| Crystal | Case | Method | Remark | ⁷¹Ga quadrupole coupling constant (C_Q) [MHz] | EFG asymmetry parameter η |
|---|---|---|---|---|---|
| reduced-density amorphous InGaZnO<sub>4</sub> (ρ = 4.75 g cm⁻³) | Ga atom (bonded to 4 O; 2.46 Å from the defect) at interstitial H (charge +1; as a hydroxyl; nearest metals Ga at 2.5 Å, Ga at 2.5 Å, Zn at 2.6 Å, In at 2.9 Å and In at 3.2 Å) | DFT (r2SCAN) | such values missed their lab check; a learned potential made the glass; the structure isn't a minimum in HSE06 | -13.9 | 0.21 |